DFT results

We ran r2SCAN+rVV10 on a Bi-for-Se substitution (Bi_Se) (next to 1 Mo and 2 V) in MoVSe4 (space group Pmma) (1 in 16) and found that its unit-cell parameter a is 13.09 angstrom, its unit cell dimension b is 3.307 angstrom, its cell length c is 5.768 angstrom, its average distance from the dopant site to its 3 nearest neighbors is 2.930 angstrom and its relative change in volume per atom is 1.653 %. When a Br-for-S substitution (BrS) (next to 1 Ga and 2 In) in InGaS2Se (space group Cm) (1 in 12) is calculated with r2SCAN, the energy of substitution is 1.47 eV. When Ba4CaMg3Ge4 (space group Pm) is calculated with HSE06, the mass per unit volume is 4.430 g/cm3, the average nearest-neighbor distance ⟨d_NN⟩ is 3.078 angstrom, the unit-cell parameter a is 8.294 angstrom, the unit cell dimension b is 4.844 angstrom, the cell length c is 8.893 angstrom and the lattice angle β of the conventional cell is 91.12 °. When a TaCo3(100) slab (space group I4/mmm) (3.6 Å film) is calculated with HISS, the electronic density of states near the Fermi level (within about 0.2 eV) is 0.198 states/eV per atom, the near-E_F spin polarization is 47.15 % and the largest atomic spin magnetic moment is 1.932 Bohr magnetons. We ran vdW-DF3-opt1 on a MgPd8(100) slab (space group I4/mmm) (16.5 Å film) and found that its E_vac − E_F is 4.99 eV. We ran HSE12s on an As-for-Co substitution (AsCo) in Co2AlSi2 (space group P-3m1) (8.33% As) and found that its electronic density of states near the Fermi level (within about 0.4 eV) is 0.165 states/eV per atom. We ran LDA on CdI2-type HfSe2 and found that its effective mass of electrons is 0.42 m_e. We ran r2SCAN on VW8Mo4 (space group R-3m) and found that its unit-cell parameter a is 4.456 angstrom, its cell length c is 35.41 angstrom, its mass per unit volume is 15.59 g/cm3, its average nearest-neighbor distance ⟨d_NN⟩ is 2.704 angstrom and its shortest nearest-neighbor distance is 2.674 angstrom. When CaTiIr2Ge (space group I-4m2) is calculated with r2SCAN, the electronic density of states near the Fermi level (within about 0.4 eV) is 0.641 states/eV per atom. When a Mg2PbS3(11-20) slab (space group P-3m1) (3.8 Å film) is calculated with PET-OMat-S (machine-learned potential), the γ_surf is 0.28 J/m2. We ran HSE06 on Co4InO8 (space group F-43m) and found that its largest atomic spin magnetic moment is 0.133 Bohr magnetons. We ran r2SCAN on a Ba3SrCa2(110) slab (space group P4/mmm) (9.9 Å film) (remark: doubtful: the cells may differ in a second way, such as a distortion that only some of them made, so their differences needn't come from the stated change) and found that its E_vac − E_F is 2.47 eV. We ran r2SCAN+SOC on the (110) surface of BaAs2Te2Se6 (space group P-1) (4.3 Å film) (remark: doubtful: it includes the strain energy of another functional's geometry) and found that its γ_surf is 0.16 J/m2. When an InSeO3F(001) slab (space group P-1) (19.6 Å film) is calculated with sX-LDA, the E_vac − E_VBM is 8.16 eV. When a Ru-for-Ir substitution (RuIr) in CrIrGa2 (space group Fm-3m) (1 in 8) is calculated with PBEsol, the energy of substitution is -0.06 eV. When a Ge-for-Mn substitution (GeMn) (4-fold site) in CuMn5S8 (space group I-4m2) (1 in 10) is calculated with optB88-vdW, the electronic density of states near the Fermi level (within about 0.4 eV) is 0.562 states/eV per atom, the near-E_F spin polarization is -65.85 %, the total spin magnetic moment of the cell is 11.01 Bohr magnetons and the largest atomic spin magnetic moment is 3.486 Bohr magnetons. When a Cs2BaSn2S4(010) slab (space group C2/m) (8.3 Å film) is calculated with PBEsol, the electron affinity is 2.07 eV. We ran WC on a NaCaClBr2(100) slab (space group Cmcm) (6.2 Å film) (remark: doubtful: it includes the strain energy of another functional's geometry) and found that its γ_surf is 0.36 J/m2. We ran r2SCAN+D3(BJ) on ordered TiS0.5Te1.5 (space group Pm) and found that its unit-cell parameter a is 6.371 angstrom, its unit cell dimension b is 3.669 angstrom, its cell length c is 6.549 angstrom, its mass per unit volume is 5.539 g/cm3, its average nearest-neighbor distance ⟨d_NN⟩ is 2.585 angstrom and its lattice angle β of the conventional cell is 90.88 °. When a Ni-for-Co substitution (NiCo) in ordered PtCoSi0.5Ge0.5 (space group P4mm) (6.25% Ni) is calculated with r2SCAN, the electronic density of states near the Fermi level (within about 0.4 eV) is 0.503 states/eV per atom, the near-E_F spin polarization is -50.32 %, the total spin magnetic moment of the cell is 11.89 Bohr magnetons and the largest atomic spin magnetic moment is 1.399 Bohr magnetons. We ran B3LYP on a neutral Zr-site vacancy (VZr) in ZrFeZn4 (space group F-43m) (24-atom cell) (remark: doubtful: the moment doesn't fit the electron count, so bands are partly filled on this k-mesh) and found that its theoretical HOMO-LUMO gap is 0.000 eV, its total spin magnetic moment of the cell is 6.491 Bohr magnetons and its largest atomic spin magnetic moment is 2.813 Bohr magnetons. When a NaMg2AlS4(100) slab (space group I-42m) (6.0 Å film) is calculated with r2SCAN+rVV10, the E_vac − E_VBM is 6.01 eV. When a Hf-for-Ta substitution (HfTa) in 2Ha-TaSe2 (1 in 8) is calculated with BEEF-vdW, the energy of substitution is -0.87 eV. When Sr2Ag2ZrS5 (space group C2/m) is calculated with PET-MAD-S 1.6 (machine-learned potential), the VRH shear modulus G is 29.96 GPa, the Young's modulus (Voigt–Reuss–Hill average) is 77.95 GPa, the polycrystalline Poisson's ratio ν (Hill average) is 0.301, the polycrystalline longitudinal sound velocity is 4.719 km/s, the S-wave velocity of the polycrystalline material is 2.518 km/s and the Debye temperature derived from elastic moduli is 296.3 K.